DFT results

At the DFT-HSE06 level, a vacancy–H defect pair (V_F–H_i) in CaF2 (Fm-3m, cubic) shows a binding energy (positive if they attract) (Fermi level at the host's own trapped hole's level) of -0.24 eV and a binding energy (positive if they attract) (Fermi level at mid-gap) of -0.24 eV.
According to DFT-HSE06, C on O's site next to interstitial Cu in alpha-Al2O3 (R-3c) (remark: the host may rearrange around C_O–Cu_i(+3); a level of C_O–Cu_i may be missing) has a binding energy (positive if they attract) (C_O(+2) + Cu_i(+1) → C_O–Cu_i(+3)) of 0.91 eV.
At the DFT-HSE06 level, S on O's site next to interstitial F in monoclinic HfO2 (P21/c) (remark: S_O–F_i can rearrange into a lower defect; F_i can rearrange into a lower defect) shows a binding energy (positive if they attract) (Fermi level at mid-gap) of 0.54 eV and a binding energy (positive if they attract) (Fermi level at the conduction band's bottom) of 0.42 eV.
According to DFT-HSE06, a N–vacancy defect pair (N_O–V_O) in rutile SnO2 (remark: N_O–v_O(+6) may not be converged; the host may rearrange around N_O–v_O(+6); N_O(+4) may not be converged; the host may rearrange around N_O(+4)) has a binding energy (positive if they attract) (N_O(+4) + v_O(+2) → N_O–v_O(+6)) of -1.95 eV.
According to DFT-HSE06, a C–Zr defect pair (C_O–Zr_Ga) in beta-Ga2O3 has a binding energy (positive if they attract) (C_O(0) + Zr_Ga(+1) → C_O–Zr_Ga(+1)) of -0.44 eV and a binding energy (positive if they attract) (C_O(-2) + Zr_Ga(+1) → C_O–Zr_Ga(-1)) of 0.71 eV.
At the DFT-r2SCAN level, a Mg–H defect pair (Mg_Ti–H_i) in anatase TiO2 (I4_1/amd, tetragonal) shows a binding energy (positive if they attract) (Mg_Ti(-2) + H_i(+1) → Mg_Ti–H_i(-1)) of 0.38 eV.
At the DFT-HSE06 level, Cl on Te's site next to Cl on Te's site in zinc-blende CdTe (F-43m) (remark: the host may rearrange around Cl_Te–Cl_Te(0)) shows a binding energy (positive if they attract) (Fermi level at the conduction band's bottom) of 0.22 eV and a binding energy (positive if they attract) (between neutral defects) of 0.22 eV.
According to PBE0, an As–P defect pair (As_Si–P_Si) in alpha-quartz SiO2 (P3_221, trigonal) (remark: the host may rearrange around As_Si–P_Si(0)) has a binding energy (positive if they attract) (As_Si(-1) + P_Si(+1) → As_Si–P_Si(0)) of 1.95 eV.